Task: estimate the LAK + a wind-force scattering model result for the jump of one solute Ir atom into a neighboring Ru vacancy in Ru in P63/mmc (2.7 Å jump with fractional vector 1, 1, 0) (remark: the same calculation in r2SCAN missed its lab check; its sign is often wrong in transition metals).
Answer: K (= Z*_w·ρ, j ∥ jump direction, negative along the electron flow) 47 μΩ·cm

Q: What does RPBE + a wind-force scattering model give for the vacancy-mediated jump of one Hf solute atom into an adjacent vacant Al site in cubic aluminium in Fm3̄m (migration path of 2.83 Å, initial-to-final site vector (0, 0.5, 0.5) in crystal coordinates) (remark: the same calculation in r2SCAN missed its lab check)?
A: The K (= Z*_w·ρ, j ∥ jump direction, negative along the electron flow) is -624 μΩ·cm.